Simulation summary

crystal	system	theory	remark	trap level Et(+4/+3) above EV of monoclinic HfO2 [eV]
oxygen vacancy with an added nitrogen atom near the interface of monoclinic HfO2(001) deposited on amorphous SiO2	m-HfO2 side of interface 2, defect-interface separation 0.8 Å	DFT-HSE06	one site in one model; the passivant doesn't stay bonded at the defect; this method missed its lab check	0.87